Simulation summary

With PBEsol+DMFT, we obtain for silver incorporated on the titanium sublattice in TiMnCu$_{4}$Ga$_{2}$ (space group #123) (1 in every 4 substituted) a largest screened d-shell local moment in the paramagnetic phase of 3.506 Bohr magnetons and a maximum short-time (τ = 0) d-shell moment of 3.646 Bohr magnetons.

As measured, undoped Pb3Zn3V2TeO14 (trigonal, P321) has a band gap of 3.68 eV. With r2SCAN+rVV10, we obtain for aluminum incorporated on the lead sublattice in dugganite-type Pb$_{3}$Zn$_{3}$V$_{2}$TeO$_{14}$ (1 in every 6 substituted) a calculated largest E$_{g}$ near the Fermi energy of 2.628 eV and a calculated HOMO-LUMO gap of 0.301 eV.

Calculations on a (001) slab of CsBH$_{4}$ (≈14-Å-thick layer, indices in the ordered crystal's lattice basis) with BLYP yield an ionization energy of 6.18 eV.

With PET-OMat-S (machine-learned potential), we obtain for the (010) surface of CaY5Se6 (space group C2/m) (18.1 Å film) an E$_{surf}$ of 0.80 J/m².

With HSE06, we obtain for the (11$\bar{2}$0) surface plane of Al$_{2}$BP$_{2}$As (space group #156) (9.2 Å thin film) a calculated minimum direct band gap of 1.403 eV.

Calculations on lead incorporated on the lithium sublattice (site 1 of 2) in Li$_{2}$MgMnF$_{6}$ (space group #146) (1 in every 8 substituted) with HSE06 (remark: doubtful: it includes the strain energy of another functional's geometry) yield a substitutional energy of 6.01 eV.

With LDA, we obtain for the (001) surface plane of Mg$_{5}$ZnGa$_{6}$ (space group #71) (6.3 Å thin film) an electronic density of states near the Fermi level (within about 0.2 eV) of 0.485 states/eV per atom.

Calculations on Sc$_{2}$Zr$_{2}$Se$_{5}$S (space group #6) with LDA (remark: doubtful: it includes the strain energy of another functional's geometry) yield an alloy formation enthalpy from the P$\bar{6}$c2 parent compounds ScZrSe$_{3}$ and ScZrS$_{3}$ of 2.260 meV/atom.

Calculations on W$_{2}$Ru$_{2}$Cu$_{3}$Ni (space group #69) with MACE-MPA-0 (machine-learned potential) yield a G$_{VRH}$ of 85.38 GPa, an E$_{Hill}$ of 229.9 GPa, a Γ-point frequency of the computational cell's topmost phonon branch of 245.3 1/cm, an alloy formation enthalpy from the P4/mmm parent compounds WRuNi$_{2}$ and WRuCu$_{2}$ of 9.635 meV/atom, a polycrystalline Poisson's ratio ν (Hill average) of 0.346 and a polycrystalline P-wave velocity of 5.326 km/s.

Calculations on a neutral iodine-site vacancy in a sheet of Sc$_{2}$S$_{2}$BrI (36-site supercell, all Δμ = 0 relative to the elemental phases) with r2SCAN+D3(BJ) yield a formation energy of 2.90 eV.

Calculations on a neutral Te vacancy (site 1 of 2) in Sb4Te2Se (space group C2/m) (42-atom cell) with r2SCAN+D3(BJ) yield an average nearest-neighbor outward relaxation at the defect site of -0.162 Å and a displacement d$_{max}$ of the most displaced host atom of 0.299 Å.

Calculations on the (100) surface plane of InAlPAs (space group #31) (6.1 Å thin film) with HSE06@PBE yield an ionization energy of 5.80 eV.

With HSE06, we obtain for Te substituting for Se in Cd2OSe (space group Pnma) (12.5% Te) a calculated HOMO-LUMO gap of 0.199 eV.

Calculations on the (010) surface plane of SrCa$_{5}$Se$_{6}$ (space group #12) (18.9 Å thin film) with HISS yield a CBM depth below vacuum of 2.20 eV.

With r2SCAN, we obtain for the (100) surface plane of AuSn$_{5}$Sb$_{4}$ (space group #139) (8.5 Å thin film) a calculated VBM–CBM gap of 0.00 eV.

With LDA, we obtain for the neutral tantalum self-interstitial in TaW$_{3}$S$_{4}$Se$_{4}$ (space group #44) (24-site supercell, all Δμ = 0 relative to the elemental phases) (remark: doubtful: it includes the strain energy of another functional's geometry) a formation energy of 0.70 eV.